Crystal; Space group; Case; Functional; Isotropic component of the boron-11 hyperfine interaction [MHz]; Dipolar hyperfine coupling T of ¹¹B (A∥ = a_iso + 2T) [MHz]; Boron-11 quadrupole coupling constant (QCC) [MHz]; net spin within the atom's Voronoi cell [electrons]
BN; F-43m; boron–nitrogen divacancy, charge +2, spin 1, about C3v symmetry, nucleus: B with 4 N at 1.56 to 1.57 Å, 2.9 Å from the atom with the most spin, mean of 3 alike; PBEsol on HSE06 geometries; -0.93; 0.34; 0.08; -0.001